1. cubic Ru3 W1 (space group Pm-3m, no. 221): r2SCAN+rVV10 electronic density of states near the Fermi level (within about 0.2 eV) 0.842 states/eV per atom, ⟨v<sub>F</sub>⟩ 5.149 10⁵ m/s, VRH shear modulus G 187.0 GPa, Hill-averaged Young's modulus 474.6 GPa, second-order elastic constant C<sub>11</sub> 502.9 GPa, second-order elastic constant C<sub>12</sub> 261.4 GPa
2. hexagonal Al1 In1 Te3 (space group P6<sub>3</sub>/mmc, no. 194): PBE+D3(BJ) (remark: doubtful) electronic density of states near the Fermi level (within about 0.2 eV) 0.129 states/eV per atom